Calculated properties

r2SCAN predicts that oxygen vacancy with incorporated sulfur near the interface between amorphous HfO2 and the amorphous In2O3 beneath it (0.6 Å from interface 1 on the amorphous In2O3 side) (remark: one site in one model; a lower state of another sort isn't counted; a lower structure may be missing; the passivant doesn't stay bonded at the defect; includes a wider rearrangement of the stack; not checked against measurements) has a passivation reaction energy (negative if exothermic) exchanging atoms with orthorhombic S8 (Fermi level at mid-gap of amorphous In2O3) of -1.70 eV and a passivation reaction energy (negative if exothermic) from H2S, releasing H2 (Fermi level at mid-gap of amorphous In2O3) of -1.42 eV.

r2SCAN gives an N vacancy with added S near the interface of Si3N4 on the polar faces of GaN (1.2 Å into the amorphous Si3N4 from interface 1, the Ga face, (0001), of GaN against Si3N4) (remark: one site in one model; not checked against measurements) a passivation reaction energy (negative if exothermic) exchanging atoms with orthorhombic S8 (Fermi level at mid-gap of GaN) of -2.51 eV and a passivation reaction energy (negative if exothermic) from H2S, releasing H2 (Fermi level at mid-gap of GaN) of -2.23 eV.